amorphous Ge50As17Se24Te9
functional: r²SCAN+rVV10
remark: a learned potential made the glass
electronic dielectric constant: 15.8
static dielectric constant: 26.5

amorphous aluminum silicon scandium oxynitride (Si/(Al+Si+Sc) = 0.25, Sc/(Al+Si+Sc) = 0.15, N/(N+O) = 0.5)
functional: r²SCAN+rVV10
remark: a learned potential made the glass; this method failed its lab check; its conductivities tend to be low
Allen-Feldman thermal conductivity at 300 K: 1.31 W/(m K)
thermal diffusivity at 300 K: 0.563 mm²/s

a-Al0.6B0.4O1.5
functional: r²SCAN+rVV10
remark: a learned potential made the glass; this method failed its lab check; its conductivities tend to be low
Allen-Feldman thermal conductivity (600 K): 1.29 W/(m K)

a-Al–O (40 at.% Al and 60 at.% O), Se-on-Al substitution (Se_Al), mean over sites
functional: HSE06 hybrid DFT
remark: this method missed its lab check; a learned potential made the glass; only 1 of 6 sites gave a value
vertical level above valence band (charge +2 to +3): -1.18 eV
vertical level below conduction band (charge +2 to +3): 6.70 eV

a-Si0.95B0.05O1.98
functional: r²SCAN+rVV10
remark: a learned potential made the glass
harmonic heat capacity (100 K): 0.259 J/(g K)
harmonic heat capacity (150 K): 0.408 J/(g K)
harmonic heat capacity (200 K): 0.535 J/(g K)
harmonic heat capacity (250 K): 0.643 J/(g K)
harmonic heat capacity (300 K): 0.735 J/(g K)
harmonic heat capacity (400 K): 0.878 J/(g K)

a-Zr0.91La0.09O1.96
functional: r²SCAN+rVV10
remark: a learned potential made the glass
harmonic heat capacity (500 K): 0.523 J/(g K)
harmonic heat capacity (600 K): 0.539 J/(g K)

amorphous Si12Ge7Se68S13
functional: r²SCAN with HSE06's shift
remark: a learned potential made the glass
refractive index at 1550 nm: 2.288

a-Si0.23As0.27Se0.5
functional: r²SCAN+rVV10
remark: a learned potential made the glass
electronic dielectric constant: 6.05
static dielectric constant: 7.91

amorphous silicon aluminum oxynitride (Al/(Si+Al) = 0.05, N/(N+O) = 0.37)
functional: r²SCAN+rVV10
remark: a learned potential made the glass
mean Born charge (Al): 2.66 e
mean Born charge (N): -2.08 e
mean Born charge (O): -1.76 e
mean Born charge (Si): 3.15 e

amorphous silicon zirconium boron oxynitride (Zr/(Si+Zr+B) = 0.21, B/(Si+Zr+B) = 0.09, N/(N+O) = 0.16)
functional: r²SCAN+rVV10
remark: a learned potential made the glass
harmonic heat capacity (100 K): 0.222 J/(g K)
harmonic heat capacity (150 K): 0.351 J/(g K)
harmonic heat capacity (200 K): 0.460 J/(g K)
harmonic heat capacity (250 K): 0.551 J/(g K)
harmonic heat capacity (300 K): 0.627 J/(g K)
harmonic heat capacity (400 K): 0.742 J/(g K)

a-Zn–Sn–O (20 at.% Zn, 20 at.% Sn and 60 at.% O), Si-on-Zn substitution (Si_Zn), mean over sites, Fermi level at the valence band's top, against Si and hcp Zn
functional: r2SCAN meta-GGA
remark: the same calculation in HSE06 failed its lab check; a learned potential made the glass; only 3 of 6 sites gave a value
formation energy (charge 0): -2.13 eV

amorphous Al45Sr33Hf22 oxide
functional: r²SCAN+rVV10
remark: a learned potential made the glass; this method failed its lab check; its conductivities tend to be low
Allen-Feldman thermal conductivity (600 K): 0.822 W/(m K)